First-principles data

With PBEsol, we obtain for Sr2Fe2OSe2F2 [I4/mmm] a total magnetic moment per atom of 0.9 μ_B/atom.

With LDA+SOC, we obtain for cubic SrRuO3 a total magnetic moment per atom of 0.2 μ_B/atom. In the lab, SrRuO3 (orthorhombic perovskite, Pnma) shows a saturation moment per atom of 0.28 μB.